DFT results

Crystal & Symmetry & System & Functional & Electron effective mass [m_e] \\
\hline
Pb2 S5 Se2 Zn5 & R3m & on the lattice of Cd2Zn5S5Se2 & SG4 & 0.57 \\